Calculated properties

When the (110) surface of Ta4Ir5Zn in P4/mmm (8.1 Å film) is calculated with r2SCAN+rVV10, the E_vac − E_F is 4.68 eV.
When the (11-20) facet of BaRh₂Zn in No. 166 (6.6-Å-thick slab) is calculated with DFT (r2SCAN), the E_vac − E_F is 3.32 eV.
We ran DFT (PBEsol) on the (1 0 0) facet of Ag₄Al₅ in No. 2 (4.0-Å-thick slab) and found that its E_vac − E_F is 4.38 eV.
We ran DFT (PBEsol) on a film, in (100) orientation, of Ni₂AgSn (approximately 9 Å in thickness, {0001}-oriented in the parent hexagonal frame, germanium in place of the outermost tin) and found that its E_vac − E_F is 4.75 eV.
When a neutral Ga vacancy (site 6 of 8) in a sheet of Ga4Te2SeS (32-atom cell) is calculated with TM (remark: doubtful), the E_vac − E_F is 5.16 eV.
We ran DFT (PBEsol) on the (110) surface of Ca2Ag in Pnma (3.5 Å film) and found that its E_vac − E_F is 2.76 eV.
When the point defect As_{Se} (next to 3 Al) in a sheet of InAlSe₃ (with 2.78% arsenic) is calculated with DFT (PBEsol) (remark: doubtful), the E_vac − E_F is 6.19 eV.
When the (110) surface of monoclinic V6C5 in C2/m (4.2 Å film) is calculated with DFT (r2SCAN), the E_vac − E_F is 3.30 eV.
We ran HISS on the (110) surface of HfPd5In4 in P4/mmm (9.4 Å film) and found that its E_vac − E_F is 4.48 eV.
When a film, in (110) orientation, of FeIr₄Zn (t ≈ 8 Å, outermost Fe atoms replaced with Co) is calculated with DFT (LDA), the E_vac − E_F is 5.23 eV.
We ran N12-SX on a (001) film of ScAs (about 14 Å thick, with Lu for the outermost Sc) (remark: doubtful) and found that its E_vac − E_F is 3.96 eV.
When the (1 1 0) facet of Sc₂RhZn in No. 225 (4.6-Å-thick slab) is calculated with DFT (PBEsol), the E_vac − E_F is 3.41 eV.
We ran DFT (LDA) on the (1 0 0) facet of Co₂Cu₅ in No. 71 (6.1-Å-thick slab) and found that its E_vac − E_F is 4.53 eV.
When the (1 1 0) facet of CaAuAgIn in No. 216 (9.8-Å-thick slab) is calculated with DFT (LDA), the E_vac − E_F is 3.47 eV.
We ran DFT (PBEsol) on the (1 1 0) facet of Mn₂RuSn in No. 216 (6.4-Å-thick slab) and found that its E_vac − E_F is 4.52 eV.
When the (110) surface of Ta3NbMn2 in P4/mmm (8.7 Å film) is calculated with hybrid DFT (HSE06), the E_vac − E_F is 4.69 eV.
We ran hybrid DFT (HSE06) on the (110) surface of ScHf4Zn5 in P4/mmm (4.6 Å film) and found that its E_vac − E_F is 4.04 eV.
When the (1 0 0) facet of MgLaCu₂Al in No. 119 (8.3-Å-thick slab) is calculated with hybrid DFT (HSE06), the E_vac − E_F is 3.37 eV.
When the (1 1 0) facet of IrNiCuAl in No. 216 (4.1-Å-thick slab) is calculated with DFT (PBEsol), the E_vac − E_F is 4.88 eV.
When the (11-20) facet of CrRh₃ in No. 187 (5.3-Å-thick slab) is calculated with DFT (r2SCAN), the E_vac − E_F is 4.57 eV.
When the (1 1 0) facet of MoPt₅Cu₄ in No. 123 (7.8-Å-thick slab) is calculated with DFT (r2SCAN), the E_vac − E_F is 5.09 eV.
We ran DFT (LDA) on the (110) surface of Zr3GeO in Cmcm (6.7 Å film) and found that its E_vac − E_F is 3.68 eV.
When the (110) surface of Mg3Pd2In in P4/mmm (4.4 Å film) is calculated with HISS, the E_vac − E_F is 3.94 eV.
When the (10-10) facet of SrNi₃Ge₂ in No. 194 (6.9-Å-thick slab) is calculated with hybrid DFT (HSE06), the E_vac − E_F is 4.12 eV.